HSE06 gives Mg2InN [R-3m, no. 166] a density of electronic states g(E) within roughly 0.2 eV on either side of the Fermi level of 0.173 states/eV per atom.
r2SCAN+rVV10 predicts that Au incorporated on the Pd sublattice in MnFe3PdNi [Pm, no. 6] (1 in 6) has a density of electronic states g(E) within roughly 0.4 eV on either side of the Fermi level of 0.661 states/eV per atom and a degree of spin polarisation around E_F of -59.31 %.
HISS predicts that the InAl4P5(100) surface [I-4, no. 82] (4.4 Å film) has a calculated E_g (direct) of 1.702 eV.
r2SCAN predicts that Hf incorporated on the Y sublattice (site 2 of 2) in Y3Zn2Ga4 [C2/m, no. 12] (1 in 9) has a lattice parameter a of 10.48 angstrom, a b-axis lattice constant of 4.313 angstrom, a length of lattice vector c of 8.303 angstrom, an average of the 12 shortest interatomic distances from the doping site of 2.987 angstrom and an atomic volume change ΔΩ/Ω_0 of -2.494 %.
r2SCAN predicts that ZnCdHg6Te8 [Pm, no. 6] has a mean interatomic distance between cadmium and its 4 nearest neighbouring atoms of 2.829 angstrom and a mean interatomic distance between zinc and its 4 nearest neighbouring atoms of 2.669 angstrom.
HSE06 predicts that LuNiIn2 [Cmcm, no. 63] has a ΔH_f of -0.50 eV atom⁻¹.
mBEEF gives the (110) surface of Rh2Cu5 [C2/c] (8.3 Å film) (remark: doubtful: it includes the strain energy of another functional's geometry) a specific surface energy of 1.73 J/m2.
HSE06 gives the ZnBi2O4(010) surface [C2/m, no. 12] (3.4 Å film) a calculated band gap E_g of 3.32 eV.
r2SCAN predicts that the Mg2NbPd3(110) surface [P4/mmm, no. 123] (8.2 Å film) has a density of electronic states g(E) within roughly 0.2 eV on either side of the Fermi level of 0.544 states/eV per atom.
WC gives the BaRhGe3(100) surface [I4mm, no. 107] (11.3 Å film) a density of electronic states g(E) within roughly 0.2 eV on either side of the Fermi level of 0.491 states/eV per atom.
r2SCAN gives Fe3Co2Ni7 [C2, no. 5] a density of electronic states g(E) within roughly 0.4 eV on either side of the Fermi level of 0.559 states/eV per atom, a degree of spin polarisation around E_F of -50.38 % and a maximum local spin moment of 3.074 μB.
r2SCAN predicts that the Sc2SiSe(001) surface [Cmcm, no. 63] (5.6 Å film) has a density of electronic states g(E) within roughly 0.2 eV on either side of the Fermi level of 0.678 states/eV per atom.